DFT results

We ran r2SCAN on baddeleyite-type HfO2 and found that its closest interatomic contact involving hafnium is 2.033 Å.